Formula & System & Functional & Final-state length of the newly formed Ge–Cl bond [Å] & Final-state length of the newly formed Ge–H bond [Å] \\
\hline
Ge(100)-(2×1), with one H on each dimer atom & etch step (*Ge)2(*GeH)GeCl + HCl(g) → (*Ge)(*GeH)GeCl2 + *GeH (HCl breaking the Ge-Ge back bond), 1.28 nm² cell & r2SCAN+rVV10 & 2.19 & 1.54 \\